Calculated properties

| compound | symmetry | system | theory | remark | result |
|---|---|---|---|---|---|
| SnReS<sub>2</sub>Se<sub>2</sub> | Cm, No. 8 | - | r2SCAN | doubtful: it includes the strain energy of another functional's geometry | ΔE<sub>f</sub> -0.30 eV/atom |
| Mg<sub>2</sub>ScNbO<sub>6</sub> | P4/mmm, No. 123 | - | PBE0 | - | computed min. direct gap 3.803 eV |
| Cs<sub>2</sub>S (caesium sulphide) | - | sheet | HSE06 | - | ionisation energy 2.69 eV |
| Hf2Nb3 | Fmmm | +1.5% biaxial strain in the (100) plane | PET-OMat-S (machine-learned potential) | - | strain energy 3.094 meV atom⁻¹; average of the two in-plane principal stresses (tension taken as positive) 1.655 GPa |
| Pd<sub>2</sub>AuAg | C2/m, No. 12 | at a pressure of 10 GPa | vdW-DF-cx | - | volume per atom 15.0 Å³/atom |
| AlNbO<sub>4</sub> (aluminium niobate) | P-4m2, No. 115 | - | mBJ | doubtful | average electron effective mass 0.93 m₀ |
| Pt<sub>3</sub>CoAl<sub>4</sub> | R3, No. 146 | - | PET-OMat-S (machine-learned potential) | without LO-TO splitting | highest phonon wavenumber at q = 0 (without LO–TO splitting) 359 cm-1 |
| Hf<sub>2</sub>W<sub>2</sub>N<sub>5</sub> | C2/m, No. 12 | +4.5% (001) biaxial strain, out-of-plane dimension fixed | optB88-vdW | - | mean density of states in a window of roughly ±0.2 eV centred on E<sub>F</sub> 0.246 states/eV per atom |
| Pb<sub>7</sub>S<sub>4</sub>Se<sub>3</sub> | R-3m, No. 166 | R-3m atomic arrangement with 29% mixed pairs | LDA | - | ΔE<sub>f</sub> -0.66 eV/atom |
| GeSi3 | P2/m | +1% uniaxial strain along [100] | GFN1-xTB (tight binding) | - | volume per atom 22.7 Å³/atom |
| MnPtPd2Fe4 | Pmmm | - | MACE-MPA-0 (machine-learned potential) | - | minimum optical phonon frequency ω<sub>min</sub> at the Γ point (imaginary modes negative) 91.94 cm-1 |
| CaMnBi<sub>2</sub> | P4/nmm, No. 129 | - | PBEsol | - | net magnetization 0.00 μB per atom |